Computed values

With PET-OMAD-S (machine-learned potential), we obtain for Ca4SiI2Br2 (space group P-42m) (remark: doubtful: the cell and its end members may not have kept one structure) a mixing energy relative to Ca$_{4}$SiBr$_{4}$ and Ca$_{4}$SiI$_{4}$ in the P$\bar{4}$3m structure of -0.641 meV/atom.